Simulation summary

compound & symmetry & method & remark & formation enthalpy [eV atom⁻¹] & expt. \\
\hline
TiNi2 & P6_3/mmc & PET-OMat-S (machine-learned potential) & - & -0.37 & - \\
In12SeS3 & R-3m & r2SCAN+rVV10 & doubtful: it includes the strain energy of another functional's geometry & -0.30 & - \\
PbTe & P6_3/mmc & rVV10 & doubtful: it includes the strain energy of another functional's geometry & -0.34 & PbTe (Fm-3m): formation enthalpy = -70.7 kJ/mol (298 K) \\
TaMoNb4W10 & Amm2 & PET-OMat-S (machine-learned potential) & - & -0.05 & - \\
LiScTiRuO6 & P2_1 & r²SCAN & - & -2.66 & - \\
Sr4InAu3N4 & I4mm & GGA-PBEsol & - & -0.32 & - \\
Ba3Sr2CaO6 & P-62m & GGA-PBEsol & - & -2.69 & - \\
Pb7S6Te & R-3m & LAK & - & -0.74 & - \\
Sr2MgAu & P4/mmm & r2SCAN+SOC & doubtful: it includes the strain energy of another functional's geometry & -0.40 & - \\
Ba4AsBr5 & Immm & LDA & doubtful: it includes the strain energy of another functional's geometry & -2.29 & - \\
La3Cu & P4/mmm & r²SCAN & - & -0.04 & - \\
Pt2Ni2Cu3Ru & I4mm & r²SCAN & doubtful & 0.09 & - \\
Ge5S2Se2Te & Cm & MACE-MPA-0 (machine-learned potential) & doubtful: it relaxed to a cell whose proportions differ from the given one's by over 8% & -0.18 & - \\
Mg2RuSn & P6_3/mmc & GGA-PBEsol & - & -0.17 & - \\
LaNiGe2 & Pnma & r²SCAN & - & -0.77 & - \\
YbAgIn2 & Cmcm & HSE & - & -0.39 & - \\
Al2InGaTeSeS2 & Pm & HSE & doubtful: it includes the strain energy of another functional's geometry & -0.64 & - \\
Mn4Al4SiGe3 & I4mm & GGA-PBEsol & - & -0.27 & - \\
Zn2SnPbAs2Sb2 & C2 & LDA & - & 0.05 & - \\
InGa2Te2Se & Cm & optB88-vdW & doubtful: it includes the strain energy of another functional's geometry & -0.39 & - \\
CaZnTeO5 & C2/c & MACE-MPA-0 (machine-learned potential) & - & -1.88 & - \\
Fe4Al3 & I4/mmm & MACE-MPA-0 (machine-learned potential) & - & -0.22 & - \\
SrMg2Ag & Cmcm & GGA-PBEsol & - & -0.22 & - \\
Fe4Co5Al3 & Imm2 & r²SCAN & - & -0.35 & - \\
Mo3PbO8 & Immm & r²SCAN & - & -1.84 & - \\
YScTe4 & C2/c & LDA & doubtful: it includes the strain energy of another functional's geometry & -1.13 & - \\
Ge6TeS5 & Cm & GGA-PBEsol & - & -0.24 & - \\
Zr2TiO6 & P42/mnm & r²SCAN & - & -3.54 & - \\
La2SnO5 & Pbam & LDA & doubtful: it includes the strain energy of another functional's geometry & -3.16 & - \\
NdScGe & I4/mmm & r²SCAN & - & -0.84 & - \\
In3PAs2 & Imm2 & r²SCAN & - & -0.38 & - \\
TaAl & I41/amd & HSE & doubtful: it includes the strain energy of another functional's geometry & -0.26 & TaAl (phase not stated): formation enthalpy = -19.2 kcal/mol (298 K) \\